When VW2CN2 (P3m1) (on the lattice of NbW2CN2) is calculated with rSCAN, the electronic density of states near the Fermi level (within about 0.2 eV) is 0.371 states/eV per atom.